DFT results

PoCl2 (P4/mmm) (started as P4/mmm) was studied in PET-MAD-S 1.6 (machine-learned potential), where its lowest zone-center optical phonon frequency (negative if imaginary) equals 73.20 cm-1. Within MACE-MPA-0 (machine-learned potential), orthorhombic V4Mn3Ru (Pmmm, #47) is found to have a lowest zone-center optical phonon frequency (negative if imaginary) of 119.6 cm-1.